{"formula": "O1-NiO2", "sg": "P-3m1", "xc": "r2SCAN+D3(BJ)+SOC", "theoretical largest eigenvalue gap in the neighborhood of the Fermi level [eV]": 1.241, "theoretical energy separation between the highest filled and lowest empty states [eV]": 1.241}
{"formula": "delafossite LaCuO2", "sg": "R-3m", "case": "Mo-on-Cu substitution, 1/8 substitution", "xc": "HISS", "theoretical largest eigenvalue gap in the neighborhood of the Fermi level [eV]": 2.106, "theoretical energy separation between the highest filled and lowest empty states [eV]": 2.106, "net magnetic moment of the simulation cell (spin only) [μB]": 5}
{"formula": "H6 Ir1 Na1 Pb1", "sg": "F-43m", "case": "Mn-on-Ir substitution, 1/4 substitution", "xc": "DFT-HSE06", "remark": "doubtful", "theoretical largest eigenvalue gap in the neighborhood of the Fermi level [eV]": 1.605}
{"formula": "chalcopyrite CdGeP2", "sg": "I-42d", "case": "Co substituting for Ge, 1 in 8", "xc": "DD-RSH-CAM", "remark": "doubtful", "theoretical largest eigenvalue gap in the neighborhood of the Fermi level [eV]": 0.916, "theoretical energy separation between the highest filled and lowest empty states [eV]": 0.000, "measured": "undoped CdGeP2 (I-42d): band gap = 1.8 eV (0 K)"}
{"formula": "Na2Li2CaBi2", "sg": "R-3m", "case": "Si substituting for Bi, 1 in 8", "xc": "DFT-PBEsol", "theoretical largest eigenvalue gap in the neighborhood of the Fermi level [eV]": 0.481, "theoretical energy separation between the highest filled and lowest empty states [eV]": 0.000}
{"formula": "As2 Fe1 O6 Sr2", "sg": "C2/m", "xc": "DFT-HSE06", "remark": "doubtful", "theoretical largest eigenvalue gap in the neighborhood of the Fermi level [eV]": 2.962}
{"formula": "8H-ZnS", "case": "Hg-on-Zn substitution (site 2 of 4), doped with 3.12% mercury", "xc": "HISS", "theoretical largest eigenvalue gap in the neighborhood of the Fermi level [eV]": 3.659, "theoretical energy separation between the highest filled and lowest empty states [eV]": 3.659, "measured": "undoped ZnS (8H, P63mc): band gap = 3.83 eV"}
{"formula": "wolframite-type InVO4", "xc": "mBJ", "theoretical largest eigenvalue gap in the neighborhood of the Fermi level [eV]": 2.453, "theoretical energy separation between the highest filled and lowest empty states [eV]": 2.453}
{"formula": "Hf2 Se8 Ti1 Zr1", "case": "sheet", "xc": "HSE12", "theoretical largest eigenvalue gap in the neighborhood of the Fermi level [eV]": 1.237, "theoretical energy separation between the highest filled and lowest empty states [eV]": 1.237}
{"formula": "Ag2 S1 Te1", "sg": "P1", "xc": "DFT-HSE06", "theoretical largest eigenvalue gap in the neighborhood of the Fermi level [eV]": 1.054, "theoretical energy separation between the highest filled and lowest empty states [eV]": 1.054}
{"formula": "As1 Cd2 P3 Si2", "sg": "C2", "case": "Sn-on-Si substitution, doped with 12.5% tin", "xc": "DFT-HSE06", "theoretical largest eigenvalue gap in the neighborhood of the Fermi level [eV]": 1.929, "theoretical energy separation between the highest filled and lowest empty states [eV]": 1.929}
{"formula": "alpha-Na2UO4", "case": "N-on-O substitution (5-fold site), doped with 12.5% nitrogen", "xc": "DFT-HSE06", "remark": "doubtful", "theoretical largest eigenvalue gap in the neighborhood of the Fermi level [eV]": 1.612, "net magnetic moment of the simulation cell (spin only) [μB]": 0.991}